Simulation summary

Crystal; Symmetry; Functional; Energy relative to the Pmn21 phase [meV per atom]
ordered PbS0.5Se0.5; #123; PBEsol; 1.21